the reaction MoCp(CO)2(NO)* → MoCp(CO)2* + NO* on Mo(321) precovered with 10.8 H per nm² (supercell area of 1.67 nm²) was studied in harmonic transition-state theory on optB88-vdW//rev-vdW-DF2 (remark: the same calculation in rev-vdW-DF2 missed its lab check on clean surfaces' barriers; an adsorbed state may be short-lived; a lower path, on which other bonds change too, may exist; may be too fast, as any rise to the separated fragments isn't counted), where its decadic logarithm of the forward rate coefficient in s⁻¹ at 200 °C equals 3.7, its decadic logarithm of the forward rate coefficient in s⁻¹ at 300 °C equals 5.3 and its decadic logarithm of the forward rate coefficient in s⁻¹ at 400 °C equals 6.5.
Within harmonic transition-state theory on rev-vdW-DF2, the splitting of surface-bound SiFI₃ into surface-bound SiI₃ and one fluorine adatom on the molybdenum/silicon-terminated (110) face of tetragonal MoSi₂ (remark: this method missed its lab check on barriers; the saddle has no imaginary mode on a rigid slab; it probably has a faster way to split; an earlier saddle may be higher) is found to have a decadic logarithm of the forward rate coefficient in s⁻¹ at 200 °C of 6.3, a decadic logarithm of the forward rate coefficient in s⁻¹ at 300 °C of 7.5, a decadic logarithm of the forward rate coefficient in s⁻¹ at 400 °C of 8.3, a log10 of the reverse reaction rate per site in s⁻¹ at unit coverages and 300 °C of 9.3 and a log10 of the fraction of gas-phase collisions with the surface that lead to reaction at 300 °C of 0.0.
RuF₅(ads) → RuF₄(ads) + F(ads) on Al-terminated RuAl(100) at an F precoverage of 11.2 nm⁻² (supercell area of 1.07 nm²) was studied in harmonic transition-state theory on r2SCAN+rVV10//rev-vdW-DF2 (remark: the same calculation in rev-vdW-DF2 missed its lab check on clean surfaces' barriers; the surface itself rearranges; the layer rearranges into a higher form than its reference, and a lower one may exist), where its decadic logarithm of the forward rate coefficient in s⁻¹ at 200 °C equals 6.8, its decadic logarithm of the forward rate coefficient in s⁻¹ at 300 °C equals 7.9, its decadic logarithm of the forward rate coefficient in s⁻¹ at 400 °C equals 8.7 and its log10 of the reverse reaction rate per site in s⁻¹ at unit coverages and 300 °C equals -4.0.
Within harmonic transition-state theory on rev-vdW-DF2, acac(ads) + CH₃OH(ads) → Hacac(ads) + CH₃O(ads) on Rh(100) (Hacac: acetylacetone (enol), acac: acetylacetonate) (remark: this method missed its lab check on barriers; close to its periodic image, so may depend on the cell's size; a lower minimum lies just before the saddle) is found to have a lg(k_f/s⁻¹) at 200 °C, site-normalised, unit coverages of 11.7, a lg(k_f/s⁻¹) at 300 °C, site-normalised, unit coverages of 11.6 and a lg(k_f/s⁻¹) at 400 °C, site-normalised, unit coverages of 11.4.
Within harmonic transition-state theory on r2SCAN+rVV10//rev-vdW-DF2, the reaction Ir(CH2CHCHCH2)(Cp)* → Ir(cyclo[CCHCHCHCH])(CH2CHCHCH2)* + H* on Ir(211) precovered with 7.7 CO per nm² (1.82 nm² cell) (remark: the same calculation in rev-vdW-DF2 missed its lab check on clean surfaces' barriers; may be too fast, as any rise to the separated fragments isn't counted) is found to have a decadic logarithm of the forward rate coefficient in s⁻¹ at 200 °C of 3.3, a decadic logarithm of the forward rate coefficient in s⁻¹ at 300 °C of 4.9, a decadic logarithm of the forward rate coefficient in s⁻¹ at 400 °C of 6.1 and a log10 of the reactive sticking coefficient at 300 °C, neglecting site blocking by the layer of 0.0.
the surface reaction Zn(C₂H₅)₂_ads → Zn(C₂H₅)_ads + C₂H₅_ads on Ru(0001) with an O precoverage of 9.8 × 10¹⁴ atoms/cm² (supercell area of 1.02 nm²) was studied in harmonic transition-state theory on rev-vdW-DF2 (remark: this method missed its lab check on clean surfaces' barriers; it may split as it lands; may be too fast, as any rise to the separated fragments isn't counted), where its decadic logarithm of the forward rate coefficient in s⁻¹ at 200 °C equals 12.6, its decadic logarithm of the forward rate coefficient in s⁻¹ at 300 °C equals 12.6 and its decadic logarithm of the forward rate coefficient in s⁻¹ at 400 °C equals 12.7.
Within harmonic transition-state theory on optB88-vdW//rev-vdW-DF2, the bond-breaking step CHOH* → CH* + OH* on the Al/Cu-terminated (101) slab of θ-CuAl₂ (remark: the same calculation in rev-vdW-DF2 missed its lab check on barriers) is found to have a decadic logarithm of the forward rate coefficient in s⁻¹ at 200 °C of 10.6, a decadic logarithm of the forward rate coefficient in s⁻¹ at 300 °C of 11.2, a decadic logarithm of the forward rate coefficient in s⁻¹ at 400 °C of 11.5 and a log10 of the reverse reaction rate per site in s⁻¹ at unit coverages and 300 °C of -2.4.
Al(CH₃)₂Cl* dissociation to Al(CH₃)₂* and Cl* on the Al/Ni-terminated NiAl(110) surface at a preadsorbed CO coverage of 8.5 nm⁻² (supercell area of 0.94 nm²) was studied in harmonic transition-state theory on optB88-vdW//rev-vdW-DF2 (remark: the same calculation in rev-vdW-DF2 missed its lab check on clean surfaces' barriers; the saddle has no imaginary mode on a rigid slab; may be too fast, as any rise to the separated fragments isn't counted), where its decadic logarithm of the forward rate coefficient in s⁻¹ at 200 °C equals 9.4, its decadic logarithm of the forward rate coefficient in s⁻¹ at 300 °C equals 10.1 and its decadic logarithm of the forward rate coefficient in s⁻¹ at 400 °C equals 10.5.
cyclo[CCH₂CH₂CHCCHCH₂CH]* → cyclo[CCHCH₂CHCCHCH₂CH]* + H* on Pt(111) was studied in harmonic transition-state theory on optB88-vdW//rev-vdW-DF2 (remark: the same calculation in rev-vdW-DF2 missed its lab check on barriers), where its decadic logarithm of the forward rate coefficient in s⁻¹ at 200 °C equals 4.7, its decadic logarithm of the forward rate coefficient in s⁻¹ at 300 °C equals 6.2, its decadic logarithm of the forward rate coefficient in s⁻¹ at 400 °C equals 7.3 and its log10 of the reverse reaction rate per site in s⁻¹ at unit coverages and 300 °C equals 5.3.
Within harmonic transition-state theory on optB88-vdW//rev-vdW-DF2, the reaction Zr(MeCp)2* → Zr(MeCp)* + (MeCp)* on Al-terminated D023-ZrAl3(110) (remark: the same calculation in rev-vdW-DF2 missed its lab check on barriers) is found to have a decadic logarithm of the forward rate coefficient in s⁻¹ at 200 °C of 5.2, a decadic logarithm of the forward rate coefficient in s⁻¹ at 300 °C of 6.5, a decadic logarithm of the forward rate coefficient in s⁻¹ at 400 °C of 7.5 and a log10 of the reverse reaction rate per site in s⁻¹ at unit coverages and 300 °C of 1.8.
Within harmonic transition-state theory on rev-vdW-DF2, the reaction NiCp2* → Ni(Cp)* + (Cp)* on Ni/Si-terminated NiSi(111) precovered with 2.6 H per nm² (1.54 nm² cell) (remark: this method missed its lab check on clean surfaces' barriers; DFT didn't follow the whole path; may be too fast, as any rise to the separated fragments isn't counted) is found to have a decadic logarithm of the forward rate coefficient in s⁻¹ at 200 °C of -2.3, a decadic logarithm of the forward rate coefficient in s⁻¹ at 300 °C of 0.5 and a decadic logarithm of the forward rate coefficient in s⁻¹ at 400 °C of 2.5.
Within harmonic transition-state theory on rev-vdW-DF2, bond scission in cyclo[CH(SiCl)CHCHCHCH]* giving (Cp)* and SiCl* on the Si-terminated (210) facet of HfSi (cell edges b < c < a) (remark: this method missed its lab check on barriers; the saddle has no imaginary mode on a rigid slab) is found to have a decadic logarithm of the forward rate coefficient in s⁻¹ at 200 °C of 6.1, a decadic logarithm of the forward rate coefficient in s⁻¹ at 300 °C of 7.2, a decadic logarithm of the forward rate coefficient in s⁻¹ at 400 °C of 7.9 and a log10 of the reverse reaction rate per site in s⁻¹ at unit coverages and 300 °C of 4.9.
the reaction Si₃H₈* + Br* → SiH₃SiH₂SiH₂* + HBr* on Sc/Si-terminated ScSi(010) (axes c < a < b) was studied in harmonic transition-state theory on rev-vdW-DF2 (remark: this method missed its lab check on barriers; no saddle, and the path may rise further), where its lg(k_f/s⁻¹) at 200 °C, site-normalised, unit coverages equals -16.0, its lg(k_f/s⁻¹) at 300 °C, site-normalised, unit coverages equals -10.5 and its lg(k_f/s⁻¹) at 400 °C, site-normalised, unit coverages equals -6.7.